## tetragonal GaHgInTe4 in I-4, tetragonal, +2.25% biaxial strain parallel to (001)
DFT (LDA) results
calculated E_g^dir: 0.449 eV

## tetragonal Al2BaHfO6 in P4/mmm, tetragonal, at 1.5 GPa
hybrid DFT (HSE06) results
calculated E_g^dir: 4.001 eV

## willemite-II trisilicon tetranitride in I-43d, cubic, uniaxial [111] strain of +2.4%
RPBE results
calculated E_g^dir: 4.110 eV
measured: unstrained Si3N4 (c (cubic), Fd-3m): band gap 4.8 eV

## orthorhombic Mg2O3Zn in Pmmm, orthorhombic, at 1.5 GPa
HSE06@PBE results
calculated E_g^dir: 4.591 eV